Computed values

the cleavage of one N atom from adsorbed HCN to form CH* and N* on the Sc/Si termination of ScSi(010) (axes chosen so that c < a < b) was studied in rev-vdW-DF2, where its C–N distance in the transition state, breaking bond equals 2.06 Å, its ν_imag of the transition state (magnitude, slab frozen) equals 485 cm^-1, its net Bader charge of the adsorbate at the transition state equals -2.72 e and its ZPE difference between transition state and initial state equals -0.08 eV.